Calculations on a surface Hf atom (bonded to 6 O, and to Cl of the adsorbate; 1.9 Å below the adsorbate-free surface's top heavy atom; one of 2 alike) beside intact adsorbed PCl3 on hydroxylated (-111) face of monoclinic-phase HfO2 bearing 2.3 terminal and 2.3 bridging OH groups per square nanometer (coverage 0.76 per nm²) with r2SCAN ΔSCF on r2SCAN+rVV10 geometries (remark: its lab check passed, but had no case like this; its calibration, in a metal, may not carry over; at best metastable, as a reacted form is lower; less sure for a transition metal in a compound) yield a Hf 4f7/2 binding energy (referenced to the vacuum level of the adsorbate-free surface, calibrated to one measured line) of 21.48 eV.